First-principles data

With optB88-vdW, we obtain for the (001) surface of MoPt2 in Immm (d_slab = 16.5 Å) (remark: doubtful: it includes the strain energy of another functional's geometry) a surface formation energy of 2.53 J m⁻². With vdW-DF-cx, we obtain for the (11-20) surface of trimagnesium diphosphide (Mg3P2) in P-3m1 (d_slab = 8.3 Å) (remark: doubtful: it includes the strain energy of another functional's geometry) a surface formation energy of 1.09 J m⁻². With r²SCAN, we obtain for the (11-20) surface of MoSiC2 in P3m1 (d_slab = 4.7 Å) a surface formation energy of 2.02 J m⁻². With PET-OMat-S (machine-learned potential), we obtain for the (010) surface of CoCuSi2 in Pmn21 (d_slab = 10.4 Å) a surface formation energy of 1.58 J m⁻².